Calculated properties

optB88-vdW//rev-vdW-DF2 gives CH3CH2OH* dissociating to CH3CH2O* + H* on Ir(111) at 2.5 Me-amd/nm² (1.61 nm² cell, Me-amd: N,N'-dimethylacetamidinate) (remark: not checked against measurements) a reaction energy with each species adsorbed separately of 0.18 eV.

ωB97M-V//ωB97X-D3(BJ) predicts that the product adduct in the gas-phase ligand-exchange reaction of RhCl3 with BBr3 to give RhBrCl2 and BBr2Cl (spin multiplicity 1) (remark: not checked against measurements; a ground state's spin is unsure) has a H − H(separated reactants) at 298 K of -120.6 kJ/mol.

r2SCAN on PBEsol geometries gives site-exchange disorder in CoSi2 (Fm-3m) (Bragg–Williams order parameter 0.89, with 1 for perfect order and 0 for complete disorder, initialized ferromagnetically) (remark: this functional tends to overestimate metals' moments) a DOS at E_F of 0.29 states/(eV atom) and an excess energy per atom over the defect-free crystal of 0.074 eV/atom.

HSE06 gives Nb on Hf's site next to Si on Hf's site in monoclinic HfO2 (P21/c) (charge 0, spin 1/2, about C1 symmetry, nucleus: Hf with 7 O at 2.05 to 2.25 Å, 3.42 Å from the atom with the most spin) a site spin magnetisation (Voronoi-cell integration) of 0.006 electrons and a d contribution to the site's PAW-sphere spin magnetisation of 0.006 electrons.